Calculated properties

Q: What does rev-vdW-DF2 give for CH2CH(O)CHCH/Mo(110)?
A: The net Bader charge on the adsorbate is -1.98 e, the work function change on adsorption (one adsorbate per 1.12 nm²) is -0.54 eV and the highest harmonic wavenumber of the adsorbate is 2973 cm-1.

Q: What does rev-vdW-DF2 give for CH3CNHCH/Ru(0001)?
A: The net Bader charge on the adsorbate is -0.31 e, the work function change on adsorption (one adsorbate per 1.02 nm²) is -1.06 eV and the highest harmonic wavenumber of the adsorbate is 3318 cm-1.

Q: What does rev-vdW-DF2 give for Ir(acac)(CO)2 adsorbed on Ir(111) precovered with 11.2 Al per nm² (1.61 nm² cell, acac: acetylacetonate) (remark: the surface itself rearranges; a bond is so stretched that an adsorbate may be little more than its pieces; the layer rearranges into a higher form than its reference, and a lower one may exist; it may split as it lands; the search may have missed a lower arrangement of the layer)?
A: The net Bader charge on the adsorbate is -4.17 e, the work function change on adsorption is -0.15 eV and the highest harmonic wavenumber of the adsorbate is 3037 cm-1.

Task: estimate the rev-vdW-DF2 result for atomic C coadsorbed with 19.7 preadsorbed O atoms per nm² on Rh(211) (in-plane cell area 1.07 nm²) (remark: the surface itself rearranges; the layer rearranges into a higher form than its reference, and a lower one may exist; an adsorbed state may be short-lived; may include a further rebuilding of the surface).
Answer: net Bader charge on the adsorbate -0.56 e, work function change on adsorption 0.09 eV and highest harmonic wavenumber of the adsorbate 646 cm-1

Task: estimate the r2SCAN+rVV10 result for CH2 on an a-SiO2 surface with an OH density of 4.1 nm⁻² (non-dissociative adsorption, θ = 0.69 nm⁻²) (remark: one small patch, and a learned potential made the glass; the surface is metastable, as it has a lower form; at best metastable, as a reacted form is lower in r2SCAN+rVV10).
Answer: net Bader charge on the adsorbate 0.01 e, vacuum level shift on adsorption -0.07 eV and magnitude of the adsorbate's Hirshfeld spin moment 1.93 μB

Q: What does r2SCAN+rVV10 give for H2O/α-Al2O3(1-102) (clean surface) (non-dissociative adsorption, θ = 0.82 nm⁻²)?
A: The net Bader charge on the adsorbate is -0.06 e and the vacuum level shift on adsorption is -0.34 eV.

Q: What does r2SCAN+rVV10 give for NH2 adsorbate on monoclinic HfO2(001) bearing 7.6 bridging F per nm² from fluorination (non-dissociative adsorption, θ = 0.95 nm⁻²) (remark: one of several forms of this termination; the surface is metastable, as it has a lower form)?
A: The net Bader charge on the adsorbate is 0.06 e, the vacuum level shift on adsorption is -0.74 eV and the magnitude of the adsorbate's Hirshfeld spin moment is 0.92 μB.

Q: What does rev-vdW-DF2 give for CH3N(CH2)CH2 adspecies on the Al termination of RuAl(100)?
A: The net Bader charge on the adsorbate is -1.60 e, the work function change on adsorption (one adsorbate per 1.07 nm²) is -0.04 eV and the highest harmonic wavenumber of the adsorbate is 2997 cm-1.

Q: What does r2SCAN+rVV10 give for octafluorocyclobutane adsorbed on β-Si3N4(0001) with 6.0 OH and 6.0 NH per nm² (non-dissociative adsorption, θ = 0.67 nm⁻²) (remark: the surface is metastable, as it has a lower form)?
A: The net Bader charge on the adsorbate is -0.03 e and the vacuum level shift on adsorption is -0.13 eV.

Task: estimate the r2SCAN+rVV10 result for SiMe3(NMe2) adsorbed on hydroxylated bixbyite Y2O3(111), with 3.1 bridging OH per nm² (non-dissociative adsorption, θ = 0.52 nm⁻²).
Answer: net Bader charge on the adsorbate -0.06 e and vacuum level shift on adsorption -0.12 eV

Task: estimate the r2SCAN+rVV10 result for SiMe3Cl adsorbed on Si(100)-(2×1), with one Cl on each dimer atom (coverage 0.85 per nm², intact).
Answer: net Bader charge on the adsorbate 0.01 e and vacuum level shift on adsorption -0.08 eV

Q: What does rev-vdW-DF2 give for HfI2 adsorbed on Si-terminated HfSi(210) (axes b < c < a)?
A: The net Bader charge on the adsorbate is 0.09 e, the work function change on adsorption (one adsorbate per 1.07 nm²) is -0.10 eV and the highest harmonic wavenumber of the adsorbate is 174 cm-1.

Q: What does r2SCAN+rVV10 give for GaCl3 on an otherwise clean Co(0001) surface (non-dissociative adsorption, θ = 1.19 nm⁻²) (remark: at best metastable, as a reacted form is lower in r2SCAN+rVV10)?
A: The net Bader charge on the adsorbate is -0.52 e, the work function change on adsorption is 0.28 eV and the magnitude of the adsorbate's Hirshfeld spin moment is 0.07 μB.

Q: What does r2SCAN+rVV10 give for H2O2 adsorbed on bare MgO(100) (coverage 0.71 per nm², intact)?
A: The net Bader charge on the adsorbate is -0.18 e and the vacuum level shift on adsorption is 0.54 eV.

Task: estimate the rev-vdW-DF2 result for Mo/N-terminated β-Mo2N(001) with adsorbed MoO(NH)(OH)Cl2.
Answer: net Bader charge on the adsorbate -1.62 e, work function change on adsorption (one adsorbate per 1.08 nm²) 1.16 eV and highest harmonic wavenumber of the adsorbate 3669 cm-1

Q: What does r2SCAN+rVV10 give for BuNH2 adsorbed on TiN(111), with a full layer of O in the places of the next N, and H on one O in three (coverage 1.08 per nm², intact) (remark: an idealized termination; at best metastable, as a reacted form is lower in r2SCAN+rVV10)?
A: The net Bader charge on the adsorbate is 0.14 e and the work function change on adsorption is -0.84 eV.